First-principles data

- bilayer of MoSiGeN4 (N-Si-N-Mo-N-Ge-N from the bottom) on WSi2N4 in AbBcBbA CbBaBbC stacking, sites labeled bottom to top, uppercase for anions and lowercase for cations, strained to the same lattice parameter: DFT (LDA) (remark: not checked against measurements) ΔE vs. AbBcBbA BaAcAaB stacking 44.70 meV per unit cell, interlayer spacing d (between the facing atomic planes) 3.185 Å, electrostatic potential of the top vacuum region relative to the bottom one -563.2 mV, wavenumber of the rigid-layer shear mode 5.8 cm-1, interlayer breathing mode of rigid layers 20.7 cm-1